Relaxed structures from a DFT study of an O vacancy near the interface of SiO2 on Si(001)

They can include metastable forms and reference structures, such as a clean host or a free molecule. Learned potentials proposed many of the starting structures, and made any amorphous part.

A reaction's end (FH7O85Si166), relaxed in r2SCAN:
259
Lattice="12.1738 0 0 0 12.1738 0 -0.3008 0.1299 29.8115" pbc="T T T"
O 0.966 8.336 0.002
O 5.972 6.079 0.099
Si 9.349 11.258 0.104
O 3.821 1.406 0.193
Si 2.464 8.953 0.399
Si 2.272 0.937 0.53
O 10.41 10.101 0.475
Si 4.485 5.562 0.64
Si 11.725 7.691 0.632
Si 7.107 10.57 0.62
Si 5.306 1.941 0.664
Si 11.908 3.918 0.728
Si 7.461 6.618 0.671
Si 9.56 3.294 0.886
O 9.862 0.314 1.007
Si 2.324 10.992 1.67
Si 3.513 7.345 1.826
Si 6.112 0.094 1.907
Si 1.114 2.439 1.943
Si 7.198 8.594 1.926
Si 10.901 9.445 1.92
Si 8.408 4.968 2.035
Si 12.094 5.878 1.98
Si 4.824 3.739 2.06
Si 9.653 1.404 2.213
Si 4.171 11.571 3.137
Si 5.32 8.015 3.24
Si 0.51 10.428 3.157
Si 2.917 3.144 3.307
Si 1.756 6.646 3.258
Si 9.03 9.101 3.328
Si 7.795 0.696 3.429
Si 11.575 1.787 3.442
Si 6.636 4.288 3.411
Si 10.24 5.561 3.385
Si 1.111 8.556 4.538
Si 3.532 1.223 4.56
Si 5.979 6.182 4.642
Si 4.74 9.811 4.624
Si 10.862 3.68 4.69
Si 2.352 4.918 4.717
Si 8.425 10.967 4.668
Si 12.109 12.114 4.72
Si 7.188 2.483 4.789
Si 9.636 7.348 4.757
Si 1.762 0.61 6.017
Si 5.313 1.836 6.022
Si 0.505 4.306 6.042
Si 4.185 5.529 6.037
Si 11.505 7.977 6.016
Si 2.914 9.161 5.969
Si 6.577 10.373 6.013
Si 10.242 11.561 6.047
Si 9.048 3.074 6.079
Si 7.785 6.739 6.061
Si 9.642 1.23 7.404
Si 1.116 2.453 7.367
Si 4.751 3.676 7.383
Si 8.406 4.902 7.414
Si 12.077 6.137 7.384
Si 3.543 7.353 7.375
Si 7.182 8.561 7.412
Si 10.856 9.759 7.42
Si 2.333 10.964 7.383
Si 5.96 12.195 7.384
Si 7.791 0.641 8.744
Si 11.468 1.853 8.748
Si 2.926 3.079 8.738
Si 10.248 5.521 8.747
Si 1.724 6.727 8.744
Si 6.575 4.269 8.761
Si 5.362 7.932 8.766
Si 9.019 9.147 8.776
Si 0.505 10.392 8.764
Si 4.143 11.571 8.753
Si 12.07 0.05 10.127
Si 3.521 1.246 10.093
Si 7.19 2.459 10.13
Si 10.866 3.69 10.107
Si 2.33 4.898 10.109
Si 5.955 6.085 10.136
Si 9.608 7.301 10.135
Si 1.089 8.541 10.099
Si 4.751 9.754 10.115
Si 8.406 10.999 10.108
Si 2.913 9.133 11.448
Si 1.711 0.667 11.498
Si 5.333 1.85 11.46
Si 9.033 3.098 11.47
Si 0.53 4.27 11.481
Si 4.124 5.491 11.514
Si 7.788 6.667 11.51
Si 11.444 7.914 11.468
Si 6.577 10.379 11.457
Si 10.23 11.624 11.47
Si 9.66 1.303 12.836
Si -0.088 6.082 12.828
Si 7.161 8.534 12.791
Si 10.795 9.754 12.778
Si 2.302 10.961 12.772
Si 5.944 12.205 12.809
Si 1.141 2.487 12.921
Si 4.717 3.642 12.868
Si 8.408 4.851 12.927
Si 3.494 7.338 12.855
Si 7.783 0.721 14.114
Si 8.962 9.166 14.139
Si 0.463 10.337 14.087
Si 4.106 11.545 14.144
Si 10.312 5.479 14.228
Si 1.69 6.691 14.247
Si 5.342 7.962 14.161
Si 11.461 1.921 14.263
Si 6.513 4.217 14.252
Si 2.968 3.038 14.358
Si 8.336 11.062 15.409
Si -0.129 12.153 15.44
Si 5.924 6.141 15.486
Si 9.675 7.362 15.478
Si 1.022 8.548 15.531
Si 4.751 9.76 15.55
Si 3.549 1.09 15.651
Si 7.059 2.352 15.666
Si 10.862 3.707 15.738
Si 2.389 4.938 15.69
Si 7.885 6.521 16.671
Si 10.233 11.433 16.712
Si 2.811 9.306 16.811
Si 6.43 10.899 16.766
Si 1.755 12.232 16.825
Si 8.747 3.445 16.864
Si 11.239 8.455 16.874
Si 5.519 1.015 16.991
Si 4.264 5.566 17.031
Si 0.599 4.349 17.103
O 8.184 4.976 17.137
O 10.667 9.936 17.215
O 2.309 10.773 17.314
H 4.738 4.32 17.706
H 9.984 0.121 17.897
O 7.804 7.533 17.95
O 1.126 3.224 18.149
O 0.28 5.62 18.072
O 6.934 10.123 18.138
O 3.025 8.374 18.153
O 1.282 0.66 18.262
O 8.887 2.829 18.388
O 11.447 7.931 18.404
H 10.171 4.859 18.497
Si 4.127 7.286 18.672
Si 7.015 8.647 18.809
O 5.496 8.123 18.943
Si 1.633 2.004 19.065
Si 4.675 1.307 19.22
Si -0.179 6.663 19.198
O 3.239 2.1 19.279
Si 9.564 3.918 19.418
O 4.443 11.968 19.824
F 10.829 6.152 20.146
O 3.77 6.672 20.138
O 5.676 2.112 20.21
O 0.995 7.009 20.234
O 7.818 8.785 20.201
O 10.747 3.241 20.262
O 8.465 4.607 20.37
O 0.832 1.928 20.466
H 2.216 11.002 20.594
O 6.127 5.709 20.743
O 10.634 0.78 21.128
O 8.064 1.476 21.1
Si 11.537 2.133 21.106
O 8.711 11.127 21.075
Si 3.555 11.369 21.06
Si 4.768 6.336 21.375
Si 6.614 2.042 21.528
Si 7.344 4.934 21.468
Si 8.155 9.673 21.508
Si 9.141 0.395 21.637
O 4.228 10.032 21.695
Si 0.872 7.211 21.841
H 2.514 8.759 21.884
O 6.802 3.54 22.106
O 11.624 7.931 22.108
O 3.443 0.323 22.214
O 5.176 7.667 22.192
O 4.091 5.213 22.316
O 6.779 9.814 22.339
O 2.132 8.045 22.404
O 9.284 9.016 22.438
O 11.743 2.671 22.613
O 0.862 5.774 22.595
Si 5.303 9.219 22.598
O 5.929 1.107 22.675
O 7.843 5.891 22.684
O 9.957 4.556 23.142
Si 4.397 1.137 23.231
O 3.917 2.672 23.184
Si 10.51 8.312 23.198
O 9.067 0.452 23.256
Si 3.914 4.226 23.58
Si 10.997 3.504 23.775
Si 9.009 5.694 23.791
O 9.889 7.034 23.99
Si 1.1 5.325 24.13
O 5.02 9.412 24.189
O 2.485 4.528 24.261
O 11.268 9.256 24.277
O 11.344 0.238 24.452
Si 9.881 0.911 24.566
O -0.071 4.318 24.628
O 4.283 0.45 24.701
O 10.112 2.506 24.685
O 5.066 4.488 24.696
O 1.115 6.657 25.031
O 1.727 11.983 24.985
O 4.827 7.04 25.117
O 8.419 5.211 25.216
Si 5.456 8.489 25.453
O 7.083 8.488 25.617
Si 0.247 12.171 25.619
Si 3.119 12.277 25.776
O 9.103 0.439 25.88
Si 4.964 5.613 25.856
Si 11.182 9.42 25.889
O 9.594 9.429 26.171
O -0.242 10.794 26.357
O 0.338 1.351 26.547
Si 1.127 7.387 26.469
O 2.277 8.528 26.475
O 11.884 8.162 26.648
Si 8.065 9.28 26.646
O 2.935 1.4 26.739
Si 7.786 5.115 26.698
O 6.301 5.75 26.741
O 3.349 11.006 26.743
O 3.692 5.263 26.769
O 7.449 10.774 26.799
O 4.832 8.955 26.877
O 7.52 3.584 27.142
Si 3.339 9.471 27.248
Si 8.286 12.113 27.16
Si 1.578 1.945 27.45
O 1.763 3.565 27.602
O 1.399 6.227 27.588
O 7.284 1.072 27.706
O 8.753 5.923 27.723
Si 2.487 5.022 27.807
O 8.128 8.501 28.061
Si 7.302 2.549 28.362
O 9.312 11.743 28.354
Si 8.732 7.171 28.789
O 3.021 9.366 28.835
O 1.275 1.227 28.874
H -0.164 4.287 29.13
O 5.903 2.634 29.201
H 6.016 10.487 29.19
O 8.564 2.815 29.33
O 3.159 5.162 29.275
O 10.262 7.447 29.317

A reaction's end (FH7O85Si166), relaxed in r2SCAN:
259
Lattice="12.1738 0 0 0 12.1738 0 -0.3008 0.1299 29.8115" pbc="T T T"
O 5.981 6.071 0.104
Si 9.358 11.261 0.098
O 3.823 1.395 0.203
Si 2.473 8.953 0.391
Si 2.271 0.934 0.529
O 10.418 10.102 0.466
Si 4.49 5.559 0.636
Si 11.733 7.69 0.624
Si 7.116 10.567 0.622
Si 5.302 1.932 0.685
Si 11.913 3.914 0.727
Si 7.468 6.612 0.68
Si 9.565 3.29 0.889
O 9.874 0.313 1.005
Si 2.329 10.987 1.667
Si 3.522 7.345 1.821
Si 6.119 0.084 1.915
Si 1.119 2.436 1.944
Si 7.207 8.59 1.929
Si 10.909 9.443 1.911
Si 8.416 4.961 2.041
Si 12.101 5.876 1.975
Si 4.823 3.738 2.064
Si 9.662 1.399 2.214
Si 4.177 11.561 3.137
Si 5.329 8.007 3.239
Si 0.518 10.42 3.154
Si 2.922 3.139 3.311
Si 1.766 6.642 3.253
Si 9.044 9.093 3.325
Si 7.806 0.687 3.431
Si 11.583 1.782 3.444
Si 6.642 4.279 3.411
Si 10.252 5.553 3.387
Si 1.121 8.549 4.536
Si 3.544 1.216 4.557
Si 5.989 6.173 4.642
Si 4.749 9.802 4.623
Si 10.877 3.675 4.693
Si 2.362 4.916 4.718
Si 8.44 10.957 4.667
Si 12.123 12.107 4.718
Si 7.201 2.475 4.789
Si 9.65 7.341 4.758
Si 1.778 0.604 6.013
Si 5.327 1.824 6.02
Si 0.522 4.299 6.046
Si 4.197 5.521 6.04
Si 11.521 7.966 6.018
Si 2.926 9.151 5.968
Si 6.59 10.36 6.008
Si 10.259 11.551 6.044
Si 9.062 3.065 6.078
Si 7.797 6.728 6.058
Si 9.662 1.22 7.399
Si 1.141 2.446 7.368
Si 4.766 3.663 7.383
Si 8.421 4.893 7.414
Si 12.096 6.127 7.391
Si 3.558 7.346 7.378
Si 7.193 8.548 7.408
Si 10.873 9.749 7.417
Si 2.35 10.959 7.376
Si 5.977 12.182 7.378
Si 7.812 0.624 8.734
Si 11.491 1.845 8.741
Si 10.264 5.509 8.748
Si 4.161 11.561 8.748
Si 2.951 3.059 8.75
Si 6.588 4.258 8.759
Si 1.748 6.711 8.752
Si 5.375 7.93 8.771
Si 9.032 9.131 8.766
Si 0.526 10.383 8.757
Si 3.552 1.222 10.108
Si 7.212 2.44 10.117
Si 10.889 3.676 10.104
Si 2.364 4.879 10.12
Si 5.966 6.078 10.133
Si 9.627 7.293 10.131
Si 1.118 8.537 10.094
Si 4.764 9.757 10.122
Si 8.421 10.978 10.098
Si -0.08 12.215 10.117
Si 10.25 11.602 11.444
Si 1.736 0.627 11.501
Si 5.376 1.831 11.47
Si 9.05 3.075 11.455
Si 0.557 4.249 11.478
Si 4.156 5.477 11.537
Si 7.799 6.663 11.496
Si 11.471 7.914 11.451
Si 2.934 9.12 11.46
Si 6.589 10.392 11.462
Si 9.661 1.262 12.808
Si -0.039 6.087 12.797
Si 7.159 8.534 12.769
Si 10.829 9.753 12.767
Si 2.304 10.924 12.807
Si 1.175 2.451 12.905
Si 4.781 3.621 12.882
Si 8.426 4.839 12.893
Si 3.516 7.328 12.876
Si 5.989 12.211 12.855
Si 10.338 5.479 14.138
Si 8.961 9.199 14.079
Si 0.473 10.267 14.148
Si 4.124 11.534 14.149
Si 7.835 0.737 14.19
Si 11.478 1.828 14.197
Si 5.369 7.957 14.178
Si 3.014 3.006 14.33
Si 6.581 4.202 14.285
Si 1.71 6.678 14.27
Si 9.669 7.381 15.344
Si 5.973 6.131 15.5
Si 8.368 11.036 15.45
Si -0.125 12.104 15.469
Si 10.919 3.666 15.557
Si 0.991 8.469 15.64
Si 4.756 9.757 15.564
Si 3.572 1.084 15.65
Si 2.45 4.896 15.654
Si 7.174 2.399 15.786
Si 7.943 6.597 16.637
Si 2.811 9.304 16.834
Si 6.423 10.933 16.774
Si 10.272 11.333 16.781
Si 1.768 12.238 16.842
Si 8.954 3.581 16.886
Si 0.602 4.268 16.936
Si 11.124 8.309 16.921
Si 5.538 1.05 17
Si 4.301 5.553 17.021
O 8.411 5.118 17.181
O 10.707 9.84 17.31
O 2.318 10.777 17.331
H 4.781 4.331 17.735
O 0.086 5.609 17.681
O 7.848 7.66 17.887
H 10.019 12.201 17.961
O 1.033 3.256 18.139
O 3.085 8.394 18.185
O 6.886 10.203 18.195
O 1.283 0.689 18.266
O 9.451 3.174 18.389
O 10.901 7.559 18.357
Si 4.183 7.287 18.647
Si 7.034 8.712 18.792
Si 11.313 6.088 18.935
O 5.558 8.098 18.979
Si 1.599 2.055 19.052
Si 4.619 1.343 19.201
O 3.209 2.186 19.218
Si 9.846 4.29 19.543
O 4.34 12.017 19.801
O 3.787 6.667 20.117
O 5.619 2.148 20.189
O 0.13 6.276 20.196
O 7.907 8.843 20.18
H 8.962 7.67 20.303
O 8.477 4.603 20.352
O 0.836 1.988 20.475
O 10.869 3.504 20.509
F 9.537 6.976 20.615
H 2.132 11.031 20.596
O 6.172 5.756 20.745
H 2.472 7.64 20.883
O 8.002 1.474 21.037
O 10.609 0.938 21.099
O 8.769 11.184 21.099
Si 3.467 11.401 21.051
Si 11.581 2.245 21.189
Si 4.802 6.351 21.37
Si 6.57 2.056 21.494
Si 7.372 4.936 21.462
O 1.789 7.918 21.505
Si 8.157 9.762 21.534
Si 9.141 0.492 21.62
Si 0.512 6.942 21.61
O 4.208 10.108 21.681
O 6.784 3.549 22.073
O 3.374 0.374 22.195
O 5.132 7.714 22.163
O 11.494 7.853 22.168
O 4.116 5.235 22.303
O 6.73 9.873 22.253
O 9.214 9.077 22.518
O 5.884 1.121 22.639
O 0.763 5.692 22.618
Si 5.257 9.274 22.563
O 11.805 2.645 22.74
O 7.841 5.842 22.724
O 9.059 0.583 23.236
Si 4.354 1.159 23.206
O 3.898 2.703 23.184
O 10.021 4.589 23.214
Si 10.43 8.315 23.255
Si 3.92 4.256 23.576
Si 9.001 5.68 23.839
Si 11.041 3.521 23.868
O 9.783 7.071 24.078
Si 1.091 5.347 24.151
O 5.03 9.435 24.165
O 2.502 4.593 24.256
O 11.232 9.262 24.297
O 11.301 0.237 24.476
Si 9.859 0.954 24.584
O 4.254 0.462 24.674
O -0.036 4.33 24.739
O 5.077 4.511 24.688
O 10.127 2.537 24.769
O 1.122 6.71 25.007
O 1.701 11.997 24.981
O 4.829 7.06 25.105
O 8.409 5.158 25.245
Si 5.458 8.512 25.433
O 7.084 8.507 25.606
Si 0.226 12.182 25.626
Si 3.099 0.118 25.759
O 9.04 0.447 25.861
Si 4.968 5.634 25.851
Si 11.172 9.432 25.908
O 9.589 9.45 26.211
O -0.246 10.803 26.372
Si 1.127 7.407 26.461
O 2.275 8.55 26.472
O 0.325 1.363 26.553
O 2.924 1.416 26.723
Si 7.77 5.105 26.722
O 6.3 5.774 26.743
O 11.881 8.173 26.66
Si 8.054 9.281 26.659
O 3.339 11.025 26.732
O 3.697 5.277 26.762
O 7.43 10.769 26.826
O 4.831 8.981 26.855
O 7.477 3.583 27.169
Si 3.34 9.492 27.239
Si 8.265 12.114 27.166
Si 1.572 1.957 27.446
O 1.766 3.576 27.602
O 1.402 6.235 27.567
O 7.264 1.065 27.731
O 8.749 5.904 27.742
Si 2.49 5.033 27.797
O 8.109 8.48 28.062
O 9.312 11.754 28.346
Si 7.289 2.542 28.384
Si 8.732 7.162 28.796
O 3.03 9.378 28.828
O 1.28 1.235 28.871
H -0.159 4.279 29.129
O 5.897 2.633 29.229
H 6.02 10.48 29.196
O 8.563 2.807 29.337
O 3.162 5.175 29.268
O 10.265 7.447 29.313
O 0.675 8.461 29.806

A reaction's end (FH7O85Si166), relaxed in r2SCAN:
259
Lattice="12.1738 0 0 0 12.1738 0 -0.3008 0.1299 29.8115" pbc="T T T"
O 0.972 8.341 0.001
O 5.975 6.084 0.1
Si 9.354 11.265 0.1
O 3.823 1.407 0.196
Si 2.47 8.957 0.402
Si 2.273 0.941 0.531
O 10.415 10.109 0.476
Si 4.487 5.568 0.639
Si 11.731 7.698 0.632
Si 7.111 10.575 0.619
Si 5.306 1.941 0.672
Si 11.911 3.922 0.73
Si 7.463 6.627 0.674
Si 9.563 3.3 0.889
O 9.862 0.324 0.999
Si 2.326 10.995 1.672
Si 3.517 7.349 1.829
Si 6.114 0.094 1.911
Si 1.117 2.442 1.944
Si 7.199 8.6 1.929
Si 10.904 9.45 1.92
Si 8.411 4.974 2.035
Si 12.097 5.882 1.979
Si 4.825 3.744 2.06
Si 9.655 1.407 2.213
Si 4.174 11.571 3.14
Si 5.323 8.017 3.244
Si 0.514 10.428 3.159
Si 2.92 3.145 3.309
Si 1.759 6.647 3.26
Si 9.035 9.102 3.328
Si 7.799 0.697 3.43
Si 11.578 1.787 3.442
Si 6.639 4.29 3.41
Si 10.244 5.562 3.386
Si 1.113 8.555 4.54
Si 3.536 1.223 4.561
Si 5.983 6.182 4.645
Si 4.742 9.811 4.628
Si 10.866 3.68 4.69
Si 2.355 4.917 4.719
Si 8.428 10.967 4.669
Si 12.113 12.114 4.721
Si 7.192 2.484 4.789
Si 9.639 7.349 4.759
Si 1.767 0.609 6.017
Si 5.318 1.834 6.024
Si 0.509 4.303 6.044
Si 4.188 5.527 6.04
Si 11.508 7.975 6.018
Si 2.917 9.158 5.972
Si 6.581 10.372 6.015
Si 10.246 11.56 6.047
Si 9.053 3.073 6.079
Si 7.789 6.739 6.064
Si 9.648 1.228 7.403
Si 1.121 2.45 7.369
Si 4.755 3.672 7.387
Si 8.411 4.901 7.416
Si 12.08 6.133 7.386
Si 3.545 7.349 7.378
Si 7.186 8.561 7.415
Si 10.859 9.757 7.419
Si 2.336 10.963 7.383
Si 5.964 12.194 7.386
Si 7.799 0.637 8.743
Si 11.473 1.849 8.749
Si 2.93 3.07 8.744
Si 1.726 6.72 8.748
Si 6.58 4.264 8.762
Si 10.253 5.517 8.75
Si 5.364 7.929 8.767
Si 9.024 9.146 8.779
Si 0.507 10.39 8.763
Si 4.146 11.568 8.753
Si -0.101 0.045 10.13
Si 3.524 1.236 10.102
Si 7.2 2.451 10.129
Si 10.871 3.683 10.11
Si 2.332 4.888 10.112
Si 5.958 6.082 10.135
Si 9.614 7.298 10.136
Si 1.09 8.539 10.096
Si 4.753 9.752 10.116
Si 8.415 10.998 10.113
Si 2.911 9.132 11.445
Si 1.711 0.655 11.507
Si 5.347 1.837 11.458
Si 9.039 3.088 11.474
Si 0.533 4.259 11.488
Si 4.127 5.484 11.513
Si 7.792 6.662 11.506
Si 11.449 7.911 11.47
Si 6.582 10.376 11.454
Si 10.239 11.621 11.481
Si -0.081 6.078 12.825
Si 3.488 7.334 12.845
Si 7.166 8.53 12.783
Si 10.801 9.749 12.787
Si 2.296 10.947 12.787
Si 5.955 12.195 12.815
Si 9.673 1.302 12.853
Si 1.141 2.472 12.931
Si 4.73 3.63 12.858
Si 8.41 4.844 12.922
Si 7.798 0.701 14.126
Si 5.339 7.962 14.139
Si 8.962 9.158 14.138
Si 0.462 10.315 14.117
Si 4.11 11.538 14.143
Si 6.517 4.21 14.249
Si 10.313 5.478 14.215
Si 1.695 6.682 14.248
Si 11.468 1.92 14.298
Si 2.985 3.019 14.342
Si 8.35 11.04 15.43
Si 5.92 6.148 15.462
Si 9.672 7.352 15.469
Si 4.753 9.749 15.539
Si -0.133 12.135 15.472
Si 1.008 8.514 15.565
Si 3.551 1.081 15.651
Si 7.066 2.338 15.663
Si 2.424 4.919 15.661
Si 10.884 3.746 15.751
Si 7.87 6.527 16.651
Si 8.748 3.467 16.837
Si 2.819 9.285 16.802
Si 6.427 10.886 16.765
Si 10.247 11.371 16.755
Si 1.765 12.215 16.838
Si 11.22 8.379 16.922
Si 5.522 1.007 16.989
Si 4.28 5.561 17.017
Si 0.663 4.38 17.107
O 8.105 4.963 17.087
O 10.687 9.878 17.273
O 2.33 10.755 17.303
H 4.772 4.315 17.681
O 7.798 7.529 17.941
H 9.989 12.232 17.94
O 1.091 3.158 18.089
O 0.586 5.656 18.115
O 3.05 8.37 18.148
O 6.916 10.114 18.145
O 1.321 0.614 18.299
O 8.913 2.9 18.388
O 11.345 7.757 18.419
F 10.152 5.078 18.539
Si 4.134 7.271 18.668
Si 7.016 8.638 18.811
Si 1.636 1.996 19.05
O 5.506 8.098 18.972
Si 4.671 1.323 19.212
O 3.24 2.128 19.268
Si -0.081 6.6 19.257
Si 9.531 3.935 19.466
O 4.43 11.991 19.83
O 3.764 6.649 20.13
O 5.671 2.132 20.205
O 10.764 3.295 20.241
H 11.228 5.946 20.23
O 1.062 7.226 20.231
O 7.838 8.793 20.194
O 8.483 4.649 20.429
O 0.83 1.956 20.452
H 2.194 11.036 20.594
O 6.133 5.725 20.75
O 10.621 0.825 21.098
O 8.057 1.498 21.089
Si 11.539 2.166 21.088
O 8.714 11.147 21.083
Si 3.534 11.394 21.061
Si 4.763 6.344 21.369
Si 6.602 2.052 21.524
Si 7.325 4.953 21.506
Si 8.144 9.693 21.502
Si 9.139 0.422 21.631
O 4.195 10.052 21.699
Si 0.872 7.32 21.837
H 2.489 8.877 21.951
O 6.793 3.547 22.114
O 11.553 7.907 22.087
O 3.429 0.344 22.219
O 5.147 7.685 22.181
O 4.105 5.219 22.317
O 6.749 9.841 22.299
O 2.044 8.215 22.489
O 9.245 9.037 22.466
O 11.731 2.708 22.592
O 0.915 5.857 22.559
Si 5.281 9.237 22.586
O 5.923 1.111 22.667
O 7.808 5.907 22.726
O 9.934 4.581 23.136
O 9.079 0.498 23.248
Si 4.393 1.147 23.234
O 3.921 2.684 23.195
Si 10.48 8.323 23.203
Si 3.917 4.239 23.583
Si 10.996 3.543 23.76
Si 8.992 5.71 23.815
O 9.86 7.055 24.013
Si 1.116 5.379 24.091
O 2.483 4.553 24.244
O 5.024 9.425 24.181
O 11.268 9.262 24.264
O 11.354 0.263 24.444
Si 9.895 0.944 24.564
O -0.07 4.381 24.579
O 4.29 0.457 24.703
O 10.135 2.538 24.686
O 5.067 4.501 24.701
O 1.131 6.692 25.018
O 1.734 11.996 24.985
O 4.831 7.054 25.114
O 8.421 5.205 25.236
Si 5.46 8.505 25.447
O 7.087 8.501 25.61
Si 0.253 12.186 25.614
Si 3.125 0.115 25.78
O 9.113 0.466 25.875
Si 4.964 5.629 25.858
Si 11.186 9.431 25.877
O 9.599 9.44 26.16
O -0.241 10.807 26.343
O 0.343 1.363 26.546
Si 1.133 7.404 26.463
O 2.283 8.545 26.482
O 11.888 8.176 26.64
Si 8.071 9.291 26.639
O 2.94 1.415 26.739
Si 7.78 5.123 26.715
O 6.3 5.767 26.746
O 3.69 5.279 26.766
O 7.46 10.788 26.786
O 3.352 11.021 26.752
O 4.839 8.973 26.872
O 7.506 3.594 27.154
Si 8.297 12.125 27.154
Si 3.347 9.485 27.254
Si 1.581 1.957 27.451
O 1.764 3.577 27.602
O 1.396 6.238 27.577
O 7.291 1.079 27.705
O 8.751 5.929 27.736
Si 2.485 5.036 27.804
O 8.135 8.512 28.054
O 9.32 11.747 28.348
Si 7.303 2.551 28.37
Si 8.734 7.185 28.794
O 3.033 9.373 28.841
O 1.279 1.235 28.873
H -0.162 4.289 29.131
O 5.905 2.63 29.209
H 6.021 10.49 29.188
O 8.568 2.819 29.332
O 3.159 5.178 29.272
O 10.266 7.457 29.317
